Computed values

At the r²SCAN+rVV10 level, aniline adsorbed on a free monolayer of h-BN (adsorbed without dissociation, 0.74/nm²) shows a shortest nonbonded distance from adsorbate C to surface B of 3.24 Å.